{"compound": "Ti5TaIr2", "space_group": "P-4m2", "system": "neutral vacancy on the Ti sublattice (site 2 of 2), 32-atom cell", "method": "r²SCAN", "average outward movement of the atoms coordinating the defect site [Å]": -0.017, "largest displacement magnitude among host-lattice atoms [Å]": 0.390}
{"compound": "ordered Ge0.25Si0.75", "space_group": "Pm", "system": "neutral vacancy on the Si sublattice (site 2 of 12), 32-atom cell", "method": "PBEsol", "average outward movement of the atoms coordinating the defect site [Å]": 0.388, "largest displacement magnitude among host-lattice atoms [Å]": 0.703}
{"compound": "Au2AgAlTe4", "space_group": "I-42m", "system": "neutral vacancy on the Te sublattice, 32-atom cell", "method": "r²SCAN", "average outward movement of the atoms coordinating the defect site [Å]": 0.910, "largest displacement magnitude among host-lattice atoms [Å]": 1.923}
{"compound": "ZrNb3V8", "space_group": "P3m1", "system": "neutral Nb-on-V antisite (site 1 of 4), 36-atom cell", "method": "r²SCAN", "average outward movement of the atoms coordinating the defect site [Å]": 0.062, "largest displacement magnitude among host-lattice atoms [Å]": 0.073}